First-principles data

Formula  Symmetry  System  Theory  Remark  Result
4H-SiC  P63mc  Au substituting for Si (Au_Si), on the hexagonal site of Si, net spin 3 μB at charge 0 and 2 μB at charge -1  HISS  from an extrapolated curve; such barriers missed their lab check, and real ones can be far lower  classical capture barrier from the configuration-coordinate curves (electron capture at charge 0) 2.04 eV
monoclinic HfO2  -  Pd substituting for Hf (Pd_Hf), net spin 1 μB at charge -3 and 0 μB at charge -4  DD-r²SCAN  it has rearranged away from the named sites; a lower electronic state was found; one vibration describes it poorly; such barriers missed their lab check, and real ones can be far lower  classical capture barrier from the configuration-coordinate curves (electron capture at charge -3) 0.49 eV; Marcus capture barrier (electron capture at charge -3) 0.09 eV
beta-Si3N4  -  As substituting for N (As_N), on the N site with 3 Si neighbours at a mean 1.74 Å, net spin 0 μB at charge -2 and 1 μB at charge -3  r²SCAN  it has rearranged away from the named sites; one charge is never the lowest (negative U); such barriers missed their lab check, and real ones can be far lower  classical capture barrier from the configuration-coordinate curves (electron capture at charge -2) 0.12 eV; Marcus capture barrier (electron capture at charge -2) 0.08 eV
diamond cubic Si  Fd-3m  N at a substitutional site (N_Si), net spin 1 μB at charge 0 and 0 μB at charge -1  r²SCAN  from an extrapolated curve; such barriers missed their lab check, and real ones can be far lower  classical capture barrier from the configuration-coordinate curves (hole capture at charge -1) 0.23 eV
wurtzite GaN  P63mc  Si substituting for N (Si_N), net spin 1 μB at charge 0 and 0 μB at charge -1  DD-r²SCAN  such barriers missed their lab check, and real ones can be far lower  classical capture barrier from the configuration-coordinate curves (electron capture at charge 0) 0.52 eV; Marcus capture barrier (electron capture at charge 0) 0.61 eV; Marcus capture barrier (hole capture at charge -1) 0.96 eV
monoclinic ZrO2  -  W substituting for Zr (W_Zr), net spin 2 μB at charge 0 and 3 μB at charge -1  DD-r²SCAN  from an extrapolated curve; such barriers missed their lab check, and real ones can be far lower  classical capture barrier from the configuration-coordinate curves (electron capture at charge 0) 0.05 eV; Marcus capture barrier (electron capture at charge 0) 0.05 eV
beta-Ga2O3  C2/m  As on O's site, on the O site with 3 Ga neighbours at a mean 1.87 Å, net spin 1 μB at charge +2 and 0 μB at charge +1, in a metastable form at charge +2  HSE  one charge is never the lowest (negative U); the carrier changes its orbital on the way; the host also self-traps holes; from an extrapolated curve; such barriers missed their lab check, and real ones can be far lower  classical capture barrier from the configuration-coordinate curves (hole capture at charge +1) 0.01 eV
zircon-type HfSiO4  -  P substituting for Si (P_Si), net spin 1 μB at charge -2 and 0 μB at charge -3  DD-r²SCAN  one charge is never the lowest (negative U); it has rearranged away from the named sites; one vibration describes it poorly; such barriers missed their lab check, and real ones can be far lower  classical capture barrier from the configuration-coordinate curves (electron capture at charge -2) 0.07 eV; Marcus capture barrier (electron capture at charge -2) 0.01 eV; Marcus capture barrier (hole capture at charge -3) 2.24 eV
Ga1 In1 O4 Zn1  P2/m  Ga–vacancy complex (Ga_Zn–V_O), with its cations ordered, on the O site with 3 In + 1 Zn neighbours at a mean 2.12 Å, net spin 1 μB at charge +2 and 0 μB at charge +1, in a metastable form at charge +1  HISS  one charge is never the lowest (negative U); the pair isn't bound at some charges; one vibration describes it poorly; such barriers missed their lab check, and real ones can be far lower  classical capture barrier from the configuration-coordinate curves (electron capture at charge +2) 0.01 eV; Marcus capture barrier (electron capture at charge +2) 0.00 eV; classical capture barrier from the configuration-coordinate curves (hole capture at charge +1) 0.36 eV; Marcus capture barrier (hole capture at charge +1) 0.31 eV